Rb4ZrS4 in P42/nmc / r2SCAN+rVV10 / energy above the ground-state hull 9 meV/atom / E_coh per atom 4.00 eV/atom / mass density 3.04 g/cm³
InNi4Y in No. 65 / DFT-r2SCAN / average interband ε₂ between 800 and 2500 nm 43
GaTl3K2Br6 in No. 12 / r2SCAN+rVV10 / mean atomic volume 35 Å3/atom
Al2Fe3Si4 in No. 63 / DFT-r2SCAN / Bader partial charge averaged over Fe sites -1.11 e / Bader partial charge averaged over Al sites 1.99 e / Bader partial charge averaged over Si sites -0.16 e